Simulation summary

DFT (r2SCAN) run on Al12Ir7Ca2 (No. 174) finished: mean Bader basin volume (Ca) = 13.4 Å³, mean Bader basin volume (Ir) = 33.9 Å³, mean Bader basin volume (Al) = 6.4 Å³
DFT (r2SCAN) run on Ga4Ir3CoCa2 (No. 115) finished: resistivity times mean free path along worst axis = 43.2 ×10⁻¹⁶ Ω m²
DFT (r2SCAN) run on SnIn4Ca (No. 63) finished: electrons per atom (filled shells, In 5s) = 1.3, band centre from the Fermi level (filled shells, In 5s) = -5.13 eV, electrons per atom (filled shells, In 5p) = 2.0, band centre from the Fermi level (filled shells, In 5p) = -3.14 eV, electrons per atom (filled shells, Sn 5s) = 1.6, band centre from the Fermi level (filled shells, Sn 5s) = -6.52 eV
DFT (r2SCAN) run on GaNiLa3S7 (No. 173) finished: largest spin moment within a sphere = 1.40 μB, mean spin splitting in the top 1 eV of filled states = 0.018 eV, mean spin splitting in the bottom 1 eV of empty states = 0.007 eV, best other order less best altermagnet = 0.1 meV per magnetic atom
r2SCAN+rVV10 run on C6H14Cl2N2O2Pt (Pc) finished: distance to the next valence band = 0.00 eV
DFT (r2SCAN) run on PdIrNb (No. 63) finished: states at Fermi level with spin-orbit coupling = 0.38 per eV per atom
DFT (r2SCAN) run on InIrHfMg (No. 99), Mössbauer hyperfine parameters of 193Ir finished: isomer shift against Ir metal (Ir) = 0.79 mm/s
DFT (r2SCAN) run on NiP4 (No. 14) finished: states at the Fermi level per eV per atom of its element (Ni 3d) = 0.83, states at the Fermi level per eV per atom of its element (P 3p) = 0.25